DFT results

- Hf$_2$Nb$_5$C$_5$ (P$\bar{1}$, triclinic), neutral C vacancy defect (VC): r2SCAN with the RPA's correction RPA-corrected carbon vacancy formation energy 2.28 eV
- HfTaC2 (R-3m), neutral C vacancy: r2SCAN with the RPA's correction RPA-corrected carbon vacancy formation energy 1.39 eV